Crystal; Space group; Method; RPA ferromagnetic stabilization energy [meV per magnetic atom]
trigonal FeMoCl6; P-31m; the RPA on the spins' coupling (on r2SCAN+U's orbitals); -128